Simulation summary

rhombohedral GaAlSe3 in R3c by PET-MAD-S 1.6+D3(BJ) (machine-learned potential) → ΔHf -0.71 eV/atom
orthorhombic TiRuO4 in Cmmm by GGA-PBEsol (remark: doubtful: it includes the strain energy of another functional's geometry) → ΔHf -2.05 eV/atom